Compound & System & Method & Remark & ²⁷Al quadrupolar coupling constant [MHz] & Integrated spin magnetization in the atom's Voronoi volume [electrons] \\
\hline
AlN & aluminum-site germanium next to nitrogen-site sulfur, charge +1, spin 1/2, about Cs symmetry, nucleus: Al with 4 N at 1.88 to 1.92 Å, 2.67 Å from the atom with the most spin, mean of 2 alike & DD-PBE0 on HSE06 geometries & this charge is never the stable one & -2.74 & 0.046 \\